DFT results

1. monoclinic ZrHfO4 [#5]: PBEsol ρ 8.441 g cm⁻³, ⟨dNN⟩ 2.055 Å, cell length a 10.09 Å, b lattice parameter 10.09 Å, c-axis lattice parameter 7.216 Å, β (conventional cell) 134.3 deg
2. trigonal SnAg [#156]: r2SCAN ρ 8.449 g cm⁻³, ⟨dNN⟩ 2.966 Å, cell length a 3.149 Å, c-axis lattice parameter 10.37 Å, mean distance d_avg of the 12 nearest atoms from the Ag site 3.058 Å